- NiAs-type AlP (P63/mmc), (10-10) surface, 9.3 Å film: DFT (PBEsol) work function 5.70 eV
- (110)-oriented Pd1 Rh2 Ru1 surface (P4/mmm), t_film = 3.8 Å: r2SCAN+SOC work function 5.04 eV
- HfSe3 (hafnium triselenide), I substitutional on Se (3-fold site) in a sheet, 1-in-48 replacement: HSE06 hybrid DFT work function 5.59 eV
- Au7Cu2 (P-62m), (10-10) surface, 20.0 Å film: vdW-DF-cx work function 5.23 eV
- (100)-oriented Co2 Ga1 Zn2 surface (P4/mbm), t_film = 11.8 Å: DFT (PBEsol) work function 4.38 eV
- Ca2 In1 Pd4 Sn1, (10-10) slab, ≈8-Å-thick layer: HSE06 hybrid DFT work function 3.38 eV
- (110)-oriented Bi3 Se2 Te2 surface (C2/m), t_film = 4.2 Å: r2SCAN meta-GGA work function 4.59 eV
- (101)-oriented Co3 Fe1 Ga2 surface (P4/mmm), t_film = 8.1 Å: DFT (PBEsol) work function 4.33 eV
- Ti3NbRu4 (P4/mmm), (110) surface, 6.5 Å film: r2SCAN meta-GGA work function 4.59 eV
- (100)-oriented Zn3 Zr2 surface (P4/mbm), t_film = 6.5 Å: DFT (PBEsol) work function 3.42 eV
- (10-10)-oriented Pd1 Zn5 surface (P-62m), t_film = 4.1 Å: r2SCAN meta-GGA work function 3.84 eV
- Ag4Zn5 (I4/mmm), (100) surface, 16.5 Å film: r2SCAN meta-GGA work function 4.18 eV